Computed values

At the DFT (r2SCAN) level, a freestanding 0.8-nm-diameter nanowire oriented along the [010] direction of Ni1 Si1 in Pnma, No. 62 (14 atoms per unit cell, composition Ni₇Si₇) (remark: not checked against measurements; partly reconstructed from the ideal cut; magnetic here, unlike the bulk, perhaps spuriously) shows an energy ΔE above the bulk crystalline phase (T = 0 K) of 0.772 eV atom⁻¹ and an excess energy normalized by the nominal surface area at 0 K of 2.07 J/m2.
At the PBEsol on rescaled r²SCAN geometries level, a freestanding 1.06-nm-diameter nanowire oriented along the [100] direction of Nb in Im3̄m, No. 229 (16 atoms/cell) (remark: not checked against measurements; run without spin, though it may be magnetic) shows an energy ΔE above the bulk crystalline phase (T = 0 K) of 1.034 eV atom⁻¹ and an excess energy normalized by the nominal surface area at 0 K of 2.45 J/m2.
According to RPBE on rescaled r²SCAN geometries, a free-standing (112̄0) nanofilm (thickness 1.78 nm) of Os in P6₃/mmc, No. 194 (number of atomic layers N = 13) (remark: not checked against measurements; the relaxation wasn't fully converged) has an energy ΔE above the bulk crystalline phase (T = 0 K) of 0.385 eV atom⁻¹ and an excess energy normalized by the nominal surface area at 0 K of 3.85 J/m2.
According to DFT (r2SCAN), a freestanding 0.46-nm-diameter nanowire oriented along the [100] direction of Al1 Ni1 in Pm3̄m, No. 221 (4 atoms per unit cell, composition Al₂Ni₂) (remark: not checked against measurements; the relaxation wasn't fully converged; magnetic here, unlike the bulk, perhaps spuriously) has an energy ΔE above the bulk crystalline phase (T = 0 K) of 1.587 eV atom⁻¹ and an excess energy normalized by the nominal surface area at 0 K of 2.48 J/m2.